Crystal & Space group & Method & Tuned share of exact exchange at short range [%] & Spread of the Wannier function that it's tuned on [Å²] \\
\hline
HfCu$_{4}$Te$_{4}$ & I$\bar{4}$2m & an optimally tuned hybrid (PBE-based) & 27.9 & 3.43 \\
Y3CuGeSe7 & P63 & an optimally tuned hybrid (PBE-based) & 29.7 & 2.82 \\
Ba2Si5N8 & Pmn21 & an optimally tuned hybrid (PBE-based) & 24.1 & 2.05 \\
digallium pentatelluride & I4/m & an optimally tuned hybrid (PBE-based) & 22.9 & 3.74 \\
CuPN$_{2}$ & I$\bar{4}$2d & an optimally tuned hybrid (PBE-based) & 28.0 & 1.95 \\
PbFCl-type strontium fluoride chloride & - & an optimally tuned hybrid (PBE-based) & 46.5 & 1.54 \\
Rb2Cd(CO3)2 & R-3m & an optimally tuned hybrid (PBE-based) & 40.5 & 2.84 \\
HgMgTe$_{2}$ & R3m & an optimally tuned hybrid (PBE-based) & 40.0 & 2.99 \\